DFT results

calcium metavanadate [C2/m], C_O defect (site 3 of 3), 1/18 substitution by HSE06 => substitution energy 8.34 eV
Ba3Sc2ZrO9 [P-3m1], Lu_Sc defect, 1/4 substitution by HSE06 (remark: doubtful: it includes the strain energy of another functional's geometry) => substitution energy 0.59 eV
TiHf2TaSe8 [P2/m], Sb_Se defect (site 2 of 4), 1/16 substitution by rVV10 => substitution energy 1.53 eV
Hf2VTe6 [P-1], Cr substituting for V, 1 in 4 by rVV10 => substitution energy 0.22 eV
Ca2MgO3 [P-3m1], Ga_Mg defect, 1/4 substitution by rVV10 (remark: doubtful: it includes the strain energy of another functional's geometry) => substitution energy 3.83 eV
V4CrMn3 [P4/mmm], W_Cr defect, 1/4 substitution by PBEsol => substitution energy 0.56 eV
tetragonal platinum(II) sulfide, In_Pt defect, 1/16 substitution by optB86b-vdW (remark: doubtful: it includes the strain energy of another functional's geometry) => substitution energy 0.10 eV
Na3Ca2TaO6 [Fddd], S_O defect (site 1 of 2), 1/12 substitution by SevenNet-l3i5+D3(BJ) (machine-learned potential) => substitution energy 3.13 eV